r2SCAN+rVV10 run on layered hexagonal (held flat) GaN with Zn on 4.17% of the cation sites and Zr on 4.17% of the cation sites, stress-free, one quasi-random Ga44Zn2Zr2N48 cell finished: mean Bader charge of Ga = 1.70 e, mean Bader charge of Zn = 1.14 e, mean Bader charge of Zr = 2.33 e, mean Bader charge of N = -1.70 e
r2SCAN+rVV10 run on wurtzite GaN co-doped with Ca (16.7% of cation sites) and Ti (16.7% of cation sites), no applied stress, one SQS realization with cell contents Ga₃₂Ca₈Ti₈N₄₈ finished: mean Bader charge of Ga = 1.64 e, mean Bader charge of Ca = 1.45 e, mean Bader charge of Ti = 2.02 e, mean Bader charge of N = -1.67 e
r2SCAN+rVV10 run on (Zn, Ti) co-doped layered hexagonal GaN with 16.7% Zn and 16.7% Ti on the cation sites, layers held flat, no applied stress, one SQS realization with cell contents Ga₃₂Zn₈Ti₈N₄₈ finished: mean Bader charge of Ga = 1.70 e, mean Bader charge of Zn = 1.15 e, mean Bader charge of Ti = 2.06 e, mean Bader charge of N = -1.67 e
r2SCAN+rVV10 run on silicon-doped rocksalt GaN, dopant site fraction 12.5%, compensating cation-vacancy site fraction 4.17%, no applied stress, one SQS realization with cell contents Ga₄₀Si₆N₄₈ finished: mean Bader charge of Ga = 1.76 e, mean Bader charge of Si = 3.12 e, mean Bader charge of N = -1.86 e
r2SCAN+rVV10 run on Ga,F-codoped monoclinic ZrO₂ (P21/c) with Ga on 12.5% of cation sites and F on 6.25% of anion sites, no applied stress, one SQS realization with cell contents Zr₂₈Ga₄O₆₀F₄ finished: mean Bader charge of Ga = 2.02 e, mean Bader charge of Zr = 2.69 e, mean Bader charge of O = -1.34 e, mean Bader charge of F = -0.79 e
r2SCAN+rVV10 run on Ca/Nb co-doped rocksalt GaN with 4.17% Ca and 2.08% Nb on the cation sites, no applied stress, one SQS realization with cell contents Ga₄₅Ca₂NbN₄₈ finished: mean Bader charge of Ga = 1.74 e, mean Bader charge of Nb = 2.52 e, mean Bader charge of Ca = 1.43 e, mean Bader charge of N = -1.75 e
r2SCAN+rVV10 run on Hf₀.₅Zr₀.₅O₂ in the tetragonal P42/nmc phase with 3.12% gallium and 3.12% tantalum substitution on the cation sublattice, no applied stress, one SQS realization with cell contents Hf₁₅Zr₁₅GaTaO₆₄ finished: mean Bader charge of Ga = 1.99 e, mean Bader charge of Hf = 2.74 e, mean Bader charge of Zr = 2.70 e, mean Bader charge of Ta = 3.04 e, mean Bader charge of O = -1.35 e
r2SCAN+rVV10 run on non-polar Pbcn phase of Hf₀.₅Zr₀.₅O₂ with 6.25% of the cations replaced by Ga and 6.25% by Ta, no applied stress, one SQS realization with cell contents Hf₁₄Zr₁₄Ga₂Ta₂O₆₄ finished: mean Bader charge of Ga = 2.04 e, mean Bader charge of Hf = 2.73 e, mean Bader charge of Zr = 2.70 e, mean Bader charge of Ta = 3.05 e, mean Bader charge of O = -1.35 e
r2SCAN+rVV10 run on yttrium-doped GaN, hexagonal BN-like polymorph with planarity enforced, 33.3% cation-site doping, epitaxial constraint: wurtzite-phase (0001), biaxial strain 0%, single quasirandom configuration, Ga₃₂Y₁₆N₄₈ finished: mean Bader charge of Ga = 1.62 e, mean Bader charge of Y = 1.98 e, mean Bader charge of N = -1.74 e
r2SCAN+rVV10 run on wurtzite GaN doped with 33.3% In on the cation sites, (0001) thin film under +1% biaxial strain, one quasirandom Ga₃₂In₁₆N₄₈ supercell finished: mean Bader charge of Ga = 1.65 e, mean Bader charge of In = 1.56 e, mean Bader charge of N = -1.62 e
r2SCAN+rVV10 run on wurtzite GaN with Ca on 12.5% of the cation sites and compensating vacancies on 4.17% of the N sites, stress-free, one quasi-random Ga42Ca6N46 cell finished: mean Bader charge of Ga = 1.63 e, mean Bader charge of Ca = 1.43 e, mean Bader charge of N = -1.68 e
r2SCAN+rVV10 run on wurtzite GaN doped with 33.3% La on the cation sites, no applied stress, one SQS realization with cell contents Ga₃₂La₁₆N₄₈ finished: mean Bader charge of Ga = 1.59 e, mean Bader charge of La = 1.83 e, mean Bader charge of N = -1.67 e